Within r2SCAN ΔSCF on r2SCAN+rVV10 geometries, a Sn atom (in Br2HOSn; bonded to O and 2 Br, and to 3 O of the surface) of the adsorbed product of the step O-SnBr3* + H2O → O-SnBr2(OH)* + HBr (earlier: SnBr4 binds at O-H and loses Br as HBr) on amorphous InGaZnO4 with 6.9 OH per nm² (coverage 0.86 per nm²) (remark: not checked against measurements; one small patch, and a learned potential made the glass; the surface is metastable, as it has a lower form; the product may have lower forms) is found to have a core-level Sn 3d5/2 binding-energy shift (relative to Sn bonded to 4 Br in gaseous SnBr4) of -2.69 eV, an initial-state part of the Sn 3d5/2 shift (relative to Sn bonded to 4 Br in gaseous SnBr4) of -1.87 eV and a final-state (screening) part of the Sn 3d5/2 shift (relative to Sn bonded to 4 Br in gaseous SnBr4) of -0.82 eV.

C on As's site next to Si on B's site in cubic BAs [F-43m] (in its lowest form at each charge) was studied in hybrid DFT (HSE06) (remark: not checked against measurements), where its relaxation volume (charge 0) equals -4.9 Å³, its slope of the formation energy with tensile biaxial strain in the (001) plane (charge 0) equals 68 meV/%, its slope of the formation energy with tensile strain under uniaxial stress along [110] (charge 0, minimum over orientations) equals 28 meV/% and its slope of the formation energy with tensile strain under uniaxial stress along [110] (charge 0, maximum over orientations) equals 39 meV/%.

Within r2SCAN on r2SCAN+rVV10 geometries, a Hf atom (in Cl3Hf; bonded to 3 Cl, and to 2 O of the surface) of reacted HfCl4 (split into Cl3Hf (on Hf and O) and Cl (on Hf)) on bare amorphous HfO2 (coverage 0.84 per nm²) (remark: one small patch, and a learned potential made the glass; other products may be lower) is found to have a Bader charge of Hf (ground state) of 2.45 e, a Bader charge of Hf (with the core hole, counting its charge) of 2.50 e and an adsorbate's gain of Bader electrons with the core hole (which overstates the charge transfer) of 0.41.

one CH4 molecule on free-standing graphene with a 16-atom hole (four rings, fused as in pyrene) whose 10 rim atoms are replaced by O (in its physisorption well) was studied in r2SCAN+rVV10, where its shortest distance from the molecule's C to the sheet's O equals 3.47 Å, its longest C-H bond length in the molecule equals 1.090 Å, its largest displacement of an atom of the sheet equals 0.02 Å and its net spin moment equals 0.00 μB.